IrCo2NiSi8 [P4/mmm, tetragonal], at 4 GPa / PBEsol / cell parameter a: 5.348 Å / lattice parameter c: 5.456 Å / theoretical density: 6.314 g/cc / mean nearest-neighbour distance: 2.307 Å / avg. NN distance at the Ir site (8 neighbors): 2.412 Å
Sr2HfMnO6 [P4/mmm, tetragonal] / r²SCAN (remark: not the ground state; doubtful) / density of electronic states g(E) within roughly 0.2 eV on either side of the Fermi level: 0.086 states/eV per atom / degree of spin polarisation around EF: -14.39 %
Ag2NiSn [F-43m, cubic], under uniaxial strain of -1.5% in the [001] direction, other dimensions fixed / PBEsol / density of electronic states g(E) within roughly 0.2 eV on either side of the Fermi level: 0.407 states/eV per atom / avg. Fermi velocity vF: 8.189 10⁵ m/s / E_strain: 2.969 meV per atom / longitudinal stress in uniaxial tension (+) or compression (−): -2.238 GPa
YAlO3 [R32, rhombohedral] / optB86b-vdW / calculated VBM–CBM gap: 4.15 eV
ZrW4C5 [P-6m2, hexagonal] / r²SCAN (remark: doubtful: it includes the strain energy of another functional's geometry) / formation enthalpy: -0.18 eV atom⁻¹
RuNi [R-3m, rhombohedral], under biaxial strain of +1% in the (0001) plane / PBE / strain along the (0001) plane normal: -0.590 %
marcasite-type FeSe2 [Pnnm, orthorhombic] / PBE+D3(BJ) / bulk modulus B0: 131 GPa; vs expt.: bulk modulus = 114.1 GPa (marcasite type (ferroselite), single crystal, 298 K, third-order Birch-Murnaghan fit, pressure derivative fixed at 4.6, X-ray diffraction under pressure)
TiTaCN [P4/mmm, tetragonal], lattice fixed to that of TiHfCN / PBE / mean nearest-neighbour distance: 2.217 Å / avg. NN distance at the Ta site (6 neighbors): 2.228 Å